chalcopyrite ZnSiAs2, wavelength: 445 | HSE06 with independent particles | α at 445 nm based on the HSE06 electronic structure: 10.50 per μm | independent-particle optical dielectric constant from the HSE06 band structure: 9.57 [expt.: electronic permittivity = 10.475 (along c)]
Ti3Nb2Ge3(11-22) [P6_3/mcm, no. 193] | r²SCAN | vacuum work function: 4.07 eV
Gd2BiO2 [I4/mmm] | r²SCAN | largest atom-resolved magnetic moment: 6.85 μ_B | volume magnetization μ0M: 0.00 T | magnitude of the spin polarisation P at the Fermi energy: 0.00 % | energy by which FM order is favored over the best competing order: -8 meV per magnetic atom
Ba2ZnAs2 [Ibam, no. 72] | r²SCAN+rVV10 | density: 5.38 g/cm3 | energy above the convex hull of competing phases: -58 meV/atom | energy of cohesion: 3.62 eV per atom
TlCo3O6 [C2/m] | r²SCAN+U | bulk modulus B: 140 GPa
B2 FeCo [Pm-3m, no. 221] | PBEsol+DMFT at 600 K with a fixed double counting | spectral weight on magnetic ions normalised to the total at the poorer edge of the DMFT energy gap, assigned 0 if there is no gap or a broad band sets it: 0.00 %
CrMoS4 [P-6m2, no. 187] | r²SCAN+rVV10 | net magnetic moment μ: 0.00 μB/atom
ScInTe3 [Cmc2_1, no. 36] | HSE | calculated bandgap energy: 1.28 eV
CoF2 [P4_2/mnm, no. 136] | the RPA on the spins' coupling (on r²SCAN+U's orbitals) | RPA ferromagnetic stabilization energy: -8 meV per magnetic atom | superexchange interaction via one bridging anion in the random-phase approximation: -1.0 meV
NaGeN [P6_3mc, no. 186] | r²SCAN | bulk modulus B: 80 GPa
pyrochlore Y2Ti2O7 | HSE | net magnetic moment μ: 0.00 μB/atom
CaTeO4 [Pbcn, no. 60] | diffusion Monte Carlo on cohesion (with LDA's fixed nodes) | atomisation energy per atom calculated with diffusion QMC: 4.33 eV per atom
InSiS3 [P1, no. 1] | r²SCAN | net magnetic moment μ: 0.00 μB/atom
GdZnSn [P6_3/mmc, no. 194] | r²SCAN | shear elastic modulus: 49 GPa | elastic modulus: 119 GPa
TbFe4Al8(1 0 1) [I4/mmm, no. 139] | r²SCAN | γ_surf: 1.85 J/m^2
defect chalcopyrite ZnIn2Se4 | r²SCAN+rVV10 | ΔEf: -0.74 eV per atom